Computed values

[DFT (r2SCAN)] Ta4MoC4 (I4/m): shear modulus = 196 GPa, Young's modulus = 480 GPa
[DFT (r2SCAN)] TiSn7O16 (Immm): shear modulus = 100 GPa, Young's modulus = 259 GPa
[r2SCAN+U] NdScO3 (neodymium scandium oxide) (Pnma), (121) surface plane: surface energy = 1.34 J/m2
[diffusion Monte Carlo on cohesion (with LDA's fixed nodes)] HT-clinoenstatite magnesium metasilicate: cohesive energy by diffusion Monte Carlo = 6.05 eV per atom